Formula; Space group; Theory; Result
Y-Pa-Pt compound YPaPt2; Pmc21, #26; DFT-r2SCAN; volume 22 Å3/atom
LiV2O5F; Cm; r2SCAN+U; volume 11 Å3/atom
Cs2Ga2GeAs4; Ibam, #72; DFT-r2SCAN; formation enthalpy -0.5 eV/atom
KAg(CN)2; R-3, #148; DFT-r2SCAN; magnetization M 0.0 μB/atom
sodium iron oxide (Na5Fe3O8); P43212, #96; r2SCAN+U; ρ 3.96 g/cc
NaSr2IO6; P21/c, #14; DFT-PBE; "ρ 4.90 g/cc; cohesion energy 4.21 eV/atom"
SrZnB2O5; C2; DFT-PBE; magnetization M 0.0 μB/atom
Mn3CP; I4/mcm, #140; DFT-r2SCAN; "largest local moment 3.03 μ_B; volume magnetization μ_0M 0.30 T; Fermi-level spin polarization magnitude 24 %; energy of the lowest non-ferromagnetic order relative to the ferromagnetic state -138 meV per magnetic atom"